Task: estimate the DD-RSH-CAM result for the Y_C defect in 3C-silicon carbide.
Answer: d_min(Y–C), q = +1 2.45 Å, displacement of Y from the lattice site in charge state +1 0.90 Å, d_min(Y–Si), q = 0 2.45 Å and displacement of Y from the lattice site in charge state 0 0.96 Å